{"compound": "Cu6IrO8Cl", "space_group": "Fm-3m", "method": "r2SCAN+U", "Cu 3d PDOS per atom integrated over occupied states": 9.2, "DOS-weighted average of E − E_VBM over occupied Cu 3d states [eV]": -3.96, "Ir 5d PDOS per atom integrated over occupied states": 6.5, "DOS-weighted average of E − E_VBM over occupied Ir 5d states [eV]": -3.70, "O 2p PDOS per atom integrated over occupied states": 5.0, "DOS-weighted average of E − E_VBM over occupied O 2p states [eV]": -4.37}
{"compound": "Y₂ScRhGa₃Sn₂", "space_group": "Amm2, #38", "method": "r²SCAN", "Sn 5p PDOS per atom integrated over occupied states": 3.0, "tin 5p band centre (filled states only, Fermi level at zero) [eV]": -3.01}
{"compound": "WCoNi₄", "space_group": "C2/m, #12", "method": "r²SCAN", "W 5d PDOS per atom integrated over occupied states": 5.1, "tungsten 5d band centre (filled states only, Fermi level at zero) [eV]": -3.56, "Co 3d PDOS per atom integrated over occupied states": 7.7, "cobalt 3d band centre (filled states only, Fermi level at zero) [eV]": -2.95, "Ni 3d PDOS per atom integrated over occupied states": 8.8, "nickel 3d band centre (filled states only, Fermi level at zero) [eV]": -2.30}
{"compound": "ScAgZnSn", "space_group": "Pmmm, #47", "method": "r²SCAN", "Sc 3d PDOS per atom integrated over occupied states": 2.1, "scandium 3d band centre (filled states only, Fermi level at zero) [eV]": -1.73, "Ag 4d PDOS per atom integrated over occupied states": 9.8, "silver 4d band centre (filled states only, Fermi level at zero) [eV]": -5.11, "Zn 3d PDOS per atom integrated over occupied states": 10, "zinc 3d band centre (filled states only, Fermi level at zero) [eV]": -7.40}
{"compound": "K₃NpO₄(O₂)", "space_group": "P2₁/c, #14", "method": "r²SCAN", "O 2p PDOS per atom integrated over occupied states": 4.5, "DOS-weighted average of E − E_VBM over occupied O 2p states [eV]": -2.89}
{"compound": "Ni2Cu3", "space_group": "R-3m", "method": "r²SCAN", "Ni 3d PDOS per atom integrated over occupied states": 8.9, "nickel 3d band centre (filled states only, Fermi level at zero) [eV]": -1.71, "Cu 3d PDOS per atom integrated over occupied states": 9.8, "copper 3d band centre (filled states only, Fermi level at zero) [eV]": -2.98}
{"compound": "C₅H₃Br₂N", "space_group": "Pnma, #62", "method": "r2SCAN+rVV10", "Br 4p PDOS per atom integrated over occupied states": 5.0, "DOS-weighted average of E − E_VBM over occupied Br 4p states [eV]": -2.19}
{"compound": "DyWO₄Br", "space_group": "P1̄, #2", "method": "r²SCAN", "Br 4p PDOS per atom integrated over occupied states": 5.5, "DOS-weighted average of E − E_VBM over occupied Br 4p states [eV]": -1.29}
{"compound": "RbTlUCl₆", "space_group": "P3̄1c, #163", "method": "r2SCAN+U", "Rb 4p PDOS per atom integrated over occupied states": 6.0, "DOS-weighted average of E − E_VBM over occupied Rb 4p states [eV]": -9.84, "Tl 6s PDOS per atom integrated over occupied states": 2.0, "DOS-weighted average of E − E_VBM over occupied Tl 6s states [eV]": -3.48, "Tl 6p PDOS per atom integrated over occupied states": 0.6, "U 6d PDOS per atom integrated over occupied states": 2.1}
{"compound": "K₃YIn₂O₆", "space_group": "C2/m, #12", "method": "r²SCAN", "In 5p PDOS per atom integrated over occupied states": 0.7, "DOS-weighted average of E − E_VBM over occupied In 5p states [eV]": -2.21, "O 2p PDOS per atom integrated over occupied states": 5.1, "DOS-weighted average of E − E_VBM over occupied O 2p states [eV]": -1.15}
{"compound": "Sc₃Hf₂N₄", "space_group": "C2/m, #12", "method": "r²SCAN", "Sc 3d PDOS per atom integrated over occupied states": 1.6, "scandium 3d band centre (filled states only, Fermi level at zero) [eV]": -3.25, "Hf 5d PDOS per atom integrated over occupied states": 2.5, "hafnium 5d band centre (filled states only, Fermi level at zero) [eV]": -3.31, "N 2p PDOS per atom integrated over occupied states": 4.2, "nitrogen 2p band centre (filled states only, Fermi level at zero) [eV]": -4.58}
{"compound": "CaAu₉Al₂", "space_group": "I4₁/amd, #141", "method": "r²SCAN", "Au 5d PDOS per atom integrated over occupied states": 9.7, "gold 5d band centre (filled states only, Fermi level at zero) [eV]": -4.86, "Al 3p PDOS per atom integrated over occupied states": 2.6, "aluminum 3p band centre (filled states only, Fermi level at zero) [eV]": -4.43}
{"compound": "Ba₄SrSn₅O₁₅", "space_group": "P4/mmm, #123", "method": "r²SCAN", "Ba 5p PDOS per atom integrated over occupied states": 5.9, "DOS-weighted average of E − E_VBM over occupied Ba 5p states [eV]": -10.37, "Sn 5s PDOS per atom integrated over occupied states": 0.6, "DOS-weighted average of E − E_VBM over occupied Sn 5s states [eV]": -6.77, "Sn 5p PDOS per atom integrated over occupied states": 0.9, "DOS-weighted average of E − E_VBM over occupied Sn 5p states [eV]": -3.95}
{"compound": "Zr2NiIn5", "space_group": "P42/mnm", "method": "r²SCAN", "Zr 4d PDOS per atom integrated over occupied states": 3.1, "zirconium 4d band centre (filled states only, Fermi level at zero) [eV]": -1.88, "Ni 3d PDOS per atom integrated over occupied states": 8.9, "nickel 3d band centre (filled states only, Fermi level at zero) [eV]": -2.09, "In 5s PDOS per atom integrated over occupied states": 1.1, "indium 5s band centre (filled states only, Fermi level at zero) [eV]": -6.03}
{"compound": "Cs₃PbBi₂", "space_group": "Ibam, #72", "method": "r2SCAN+rVV10", "Cs 5p PDOS per atom integrated over occupied states": 6.0, "cesium 5p band centre (filled states only, Fermi level at zero) [eV]": -10.07, "Pb 6s PDOS per atom integrated over occupied states": 1.8, "lead 6s band centre (filled states only, Fermi level at zero) [eV]": -8.31, "Pb 6p PDOS per atom integrated over occupied states": 2.3, "Bi 6s PDOS per atom integrated over occupied states": 1.8}
{"compound": "CoIr₄Ga₃", "space_group": "I4/mmm, #139", "method": "r²SCAN", "Co 3d PDOS per atom integrated over occupied states": 7.6, "cobalt 3d band centre (filled states only, Fermi level at zero) [eV]": -2.16, "Ir 5d PDOS per atom integrated over occupied states": 8.1, "iridium 5d band centre (filled states only, Fermi level at zero) [eV]": -3.28, "Ga 4s PDOS per atom integrated over occupied states": 1.0, "gallium 4s band centre (filled states only, Fermi level at zero) [eV]": -8.39}